Calculated properties

r2SCAN+rVV10 with HSE06 band edges predicts that PbF2(111) on top of Si(111) has a band offset VBM(PbF2) − VBM(Si) of -2.96 eV and a band offset CBM(PbF2) − CBM(Si) of 1.35 eV.

r2SCAN+rVV10 gives the GdAlO3(100)/Si2N2O(110) interface a work of separation W_sep of 2.00 J/m^2, a smallest cross-interface atomic separation of 1.65 Å and an interface dipole barrier of -1.03 eV.

r2SCAN+rVV10 with HSE06 band edges gives a LaSn3(100)/CaO(100) stack (remark: this method failed a lab check: a barrier's change between two metals on one substrate) an electron barrier height of 1.86 eV and a hole barrier height of 3.45 eV.

r2SCAN+rVV10 predicts that the Cs2O(10-14)/Rb2CaH4(001) interface has a work of separation W_sep of 0.220 J/m^2, a smallest cross-interface atomic separation of 2.77 Å and an interface dipole barrier of -0.477 eV.

r2SCAN+rVV10 predicts that the LaOF(101)/trigonal La2O3(0001) interface has a work of separation W_sep of 1.61 J/m^2, a smallest cross-interface atomic separation of 2.36 Å and an interface dipole barrier of 0.504 eV.

HSE06+SOC predicts that the GaN/In0.125Al0.875N heterojunction, pseudomorphic on ZnO(0001) (remark: this method failed a lab check: barrier for holes) has a band offset VBM(GaN) − VBM(In0.125Al0.875N) of 0.416 eV.

r2SCAN+rVV10 predicts that the 1L WSSe (Se side down)/Mo(111) interface has an unrelaxed W_sep of 1.10 J/m^2, an interlayer distance of 2.29 Å, a contact work function of 4.08 eV and a vacuum level shift on adding the 2D layer of 0.645 eV.

r2SCAN+rVV10 predicts that Fm-3m LiCl(100) on R-3c InF3(10-14) has a work of separation W_sep of 0.669 J/m^2, a smallest cross-interface atomic separation of 1.79 Å and an interface dipole barrier of -1.67 eV.

r2SCAN+rVV10 gives Fm-3m SrS(100) on I4/mmm Ba3In2O6(001) a work of separation W_sep of 1.32 J/m^2, a smallest cross-interface atomic separation of 2.53 Å and an interface dipole barrier of 1.06 eV.

r2SCAN+rVV10 predicts that the WC(11-20)/CaCO3(0001) interface (remark: this method failed a lab check: work of separation) has a work of separation W_sep of 1.34 J/m^2.

r2SCAN+rVV10 gives Fm-3m Al(100) on Fm-3m CaO(100), fit 2 a smallest cross-interface atomic separation of 1.84 Å and an interface dipole barrier of 2.63 eV.

r2SCAN+rVV10 with HSE06 band edges predicts that a TiC(100)/KCl(100) stack (remark: this method failed a lab check: a barrier's change between two metals on one substrate) has an electron barrier height of 2.88 eV and a hole barrier height of 3.72 eV.

r2SCAN+rVV10 gives the NbGe2(10-10)/AlP(110) interface a smallest cross-interface atomic separation of 2.39 Å and an interface dipole barrier of -0.984 eV.

r2SCAN+rVV10 with HSE06 band edges gives Au(001)/Sr-terminated SrHfO3(010) (orthorhombic perovskite type) an electron barrier height of 3.40 eV.

r2SCAN predicts that KPaN2 (R-3m) has an energy released on reaction with solid magnesium of 0.77 eV per Mg atom and a first-stage gravimetric Mg uptake capacity of 5.0 %.

r2SCAN+rVV10 gives the SnWO4(010)/GaP(110) interface a work of separation W_sep of 0.411 J/m^2, a smallest cross-interface atomic separation of 2.92 Å and an interface dipole barrier of -0.620 eV.